Computed values

compound, symmetry, system, functional, result
tetragonal ScLi₅N₂Te, "P4/mmm, tetragonal", "neutral Li vacancy defect (10-fold site), 36-atom cell, from the pure elements", LDA, E_form 2.75 eV
PtSn₂S₃Se₃, -, 2D form, HSE06@PBE, calculated largest E_g near the Fermi energy 1.780 eV; calculated energy gap between occupied and unoccupied states 1.780 eV